One HCl molecule in F-doped silicon oxide (SiOF) with 7 at.% F (amorphous Si$_{36}$F$_{8}$O$_{68}$ model) (at one cell's bottleneck, in a ring of 11 Si and 11 O atoms, centred 2.2 Å from the nearest atom of the undisturbed glass, closest contact H to F 2.31 Å) was studied in r2SCAN+rVV10 (remark: not checked against measurements; the glass is a bond-switching model), where its gas permeation barrier, taken as the maximum insertion energy along the easiest path through the glass with respect to the free gas equals 0.59 eV, its energy barrier for diffusion along the easiest path through the glass (highest point minus lowest-energy site) equals 1.01 eV and its ΔZPE (permeation barrier) equals 0.06 eV.

An O atom (neighbours Zn at 1.86 Å (which has 4 O), Zn at 1.90 Å (4 O), Zn at 1.92 Å (4 O); 3.65 Å from the defect) at interstitial H (charge -1; as H on metal; nearest metals Zn at 1.7 Å, Zn at 1.7 Å, Zn at 2.5 Å, Zn at 2.7 Å and Zn at 2.8 Å) in amorphous In-Zn oxide (In:Zn = 1:3) was studied in LAK ΔSCF on r2SCAN geometries (remark: not checked against measurements; a learned potential made the glass; usually not the lowest form at this charge; without the cell's charged background, about 0.2 eV higher per unit of positive charge), where its ΔBE(O 1s) relative to the O mean in the defect-free film equals -0.92 eV.

An O atom (in C3H6O2; bonded to H and C) of reacted EtCOOH (turned into C4H9O2 (with CH3 from the slab, on Si)) on α-cristobalite SiO$_{2}$(101) surface with 2.4 OSi(CH3)3 and 2.4 OH groups per nm² (coverage 0.61 per nm²) was studied in HSE06 ΔSCF on r2SCAN+rVV10 geometries (remark: its lab check passed, but had no case like this; one of several forms of this termination; other products may be lower), where its O 1s core-level binding energy (CLBE, from the surface's pre-adsorption vacuum level, aligned to one measured peak) equals 537.62 eV and its O 1s binding energy shift relative to the substrate peak equals 0.39 eV.

Within PBEsol ΔSCF on r2SCAN+rVV10 geometries, a Co atom (in C10H10Co2O4; bonded to 3 C and Co, and to 4 Ir of the surface) of reacted dicobalt hexacarbonyl tert-butylacetylene (split into C10H10Co2O4 (on Ir), CO (on Ir and O) and CO2 (with O from the slab, with no bond to the surface)) on Ir(111) surface with a 1/4 ML (2×2) oxygen overlayer in fcc hollow sites (coverage 0.98 per nm²) (remark: not checked against measurements; other products may be lower; less sure for a transition metal in a compound) is found to have a core-level Co 2p3/2 binding-energy shift (relative to Co bonded to 5 C and Co in gaseous CCTBA, after adding the adsorbate-free surface's work function) of -2.18 eV.

Within r2SCAN ΔSCF, a Ga atom (neighbours O at 1.83, 1.83, 1.84 and 1.89 Å; nearest metal Ga at 2.83 Å) in amorphous oxide with a metal composition of In:Ga:Zn = 1:2:1 (defect-free, quenched sample 2) (remark: not checked against measurements; a learned potential made the glass) is found to have a ΔBE(Ga 2p) relative to the Ga mean in the defect-free film of 0.09 eV.

Within HSE06 on r2SCAN geometries, substitutional As on the P site at the In-core 90° Shockley partial in cubic indium phosphide (No. 216) (Burgers vector 1/6⟨112⟩, line along ⟨110⟩, glide plane (111), core structure: glide set, with the double-period reconstruction, one defect per 16.7 Å of line) (remark: the same calculation in r2SCAN missed its lab check in Si) is found to have a dislocation binding energy for a Fermi level 0.82 eV above the valence band maximum, positive if attractive of 0.18 eV and a dislocation binding energy for a Fermi level 1.35 eV above the valence band maximum, positive if attractive of 0.18 eV.

an intermediate in the gas-phase formation of WH(O)Cl$_{3}$ and Al(CH$_{3}$)$_{2}$Cl from WOCl$_{4}$ and AlH(CH$_{3}$)$_{2}$ via ligand exchange (singlet, with both the old and the new bonds) was studied in ωB97X-D3(BJ) (ωB97X-V for some structures), where its entropy relative to the separated reactants at 298 K and 1 bar equals -162.6 J/(mol K).

a vacuum-separated HfO$_{2}$ (101) slab containing 5 cation planes and constructed from the tetragonal structure (space group P42/nmc) (indexed on a 3.6 × 3.6 × 5.2 Å cell, with 1 × (O added as a peroxide) on each face per 45 Å² cell) was studied in r2SCAN+rVV10 (remark: not checked against measurements; the k-mesh can miss a band edge), where its electron affinity from the bulk CBM, averaged over both surfaces equals 3.10 eV.

Within harmonic transition-state theory on optB88-vdW//rev-vdW-DF2, the dissociation of adsorbed BH$_{2}$Cl into adsorbed BH$_{2}$ and Cl on Mo(321) (remark: the same calculation in rev-vdW-DF2 missed its lab check on barriers) is found to have a log10 of the rate constant of the forward reaction in s⁻¹ at 200 °C of 12.9, a log10 of the rate constant of the forward reaction in s⁻¹ at 300 °C of 13.0, a log10 of the rate constant of the forward reaction in s⁻¹ at 400 °C of 13.0, a 300 °C reverse rate constant per site at unit coverages, log10(k/s⁻¹) of -1.0 and a log10 of the reaction probability per incident gas molecule at 300 °C of 0.0.

Pb-doped monoclinic ZrO$_{2}$ (P21/c) with Pb on 3.12% of cation sites and charge-compensating vacancies on 1.56% of O sites (stress-free, one quasi-random Zr31PbO63 cell) was studied in HSE06 on r2SCAN+rVV10 geometries (remark: not checked against measurements), where its E$_{HOMO}$ − E$_{HOMO}$(polar Pca2_1 phase), anion-aligned equals 0.09 eV and its conduction-band-minimum shift from the polar Pca21 phase's value, anion-aligned equals -0.03 eV.

Within TASK, an O vacancy near the interface of monoclinic HfO$_{2}$(001) on amorphous SiO$_{2}$ (2.5 Å into the monoclinic HfO2 from interface 1, at a site bonded to 4 Hf) (remark: one site in one model; the same calculation in HSE06 missed its lab check) is found to have an E$_{t}$ − E$_{V}$ (+2/0, m-HfO$_{2}$) of 3.35 eV, an E$_{t}$ − E$_{V}$ (0/-1, m-HfO$_{2}$) of 4.77 eV and an E$_{t}$ − E$_{V}$ (-1/-2, m-HfO$_{2}$) of 5.16 eV.

An In atom (bonded to 6 O; 3.69 Å from the defect) at interstitial H (charge +1; as a hydroxyl; nearest metals In at 2.7 Å, In at 2.8 Å, In at 2.8 Å, Ga at 3.0 Å and In at 3.2 Å) in amorphous In-Ga-O with In:Ga = 3:1 was studied in HSE06 on r2SCAN geometries (remark: such values missed their lab check, which had only other elements; a learned potential made the glass; includes a lasting rearrangement of the glass), where its ¹¹⁵In NQCC (C_Q) equals 154 MHz.

*CCN → *C2 + *N on NbSi$_{2}$(10$\bar{1}$2) (Si-terminated) was studied in rev-vdW-DF2, where its C–N distance in the transition state, breaking bond equals 1.83 Å, its modulus of the imaginary harmonic frequency of the transition structure on a rigid slab equals 477 cm-1, its net charge on the adsorbate at the saddle point (Bader partitioning) equals -3.53 e and its ZPE correction to the forward barrier equals -0.06 eV.

BiI3-type vanadium(III) bromide was studied in optB88-vdW//rev-vdW-DF2 (remark: not checked against measurements; open d shells are described poorly without a U), where its formation energy from the elements (from solid V and Br₂ gas) equals -1.22 eV per atom.

Within r2SCAN-D4//ωB97X-D3(BJ), the gas-phase bond fission of CrO$_{2}$Cl(NH$_{2}$) yielding CrOCl(NH$_{2}$) + O (remark: not checked against measurements; the double hybrid and the other functionals disagree) is found to have a bond cleavage energy at 0 K of 5.17 eV.

F on O's site in amorphous In-Zn oxide (In:Zn = 2:1) (at an O site originally bonded to Zn at 2.07 Å, Zn at 2.10 Å, In at 2.17 Å, In at 2.32 Å, Fermi level at the conduction band minimum, against ½F2 and ½O2) was studied in DFT-HSE06 (remark: a learned potential made the glass; not checked against measurements; one site in one model), where its formation energy in charge state +1 equals -1.81 eV.